DFT results

| compound | functional | radiative coefficient B [10⁻¹⁰ cm³/s] |
|---|---|---|
| AlIn₃Sb₄ at a strain of −2% | golden rule on k·p from HSE with spin-orbit coupling, exact exchange interpolated by composition | 2.17 |